Calculated properties

At the HSE06 level, Na2Mo2O7 (sodium dimolybdate) (Cmce) shows a theoretical VBM–CBM gap of 4.58 eV. At the HSE06 level, VFeNiAl (F-43m) shows a theoretical VBM–CBM gap of 0.00 eV.